## hydroxylated (101) face of α-cristobalite SiO2 with 4.9 OH nm⁻² present as single silanols, band of the bend of OH bonded to La and Si (mixed with the Si-O stretch of OH bonded to La and Si; the 2nd highest in wavenumber of 3 such; one mode per cell) at the reacting site after the step La-O-H* + HfCl4 → La-O-HfCl3* + HCl (earlier: LaCp3 binds at O-H and loses Cp as CpH, then H2O replaces the grafted group's Cp with OH, releasing CpH (twice)), cell area 1.6 nm²
rev-vdW-DF2 results
remark: such values missed their lab check in r2SCAN+rVV10; the product may have lower forms
ω_harm: 912 cm-1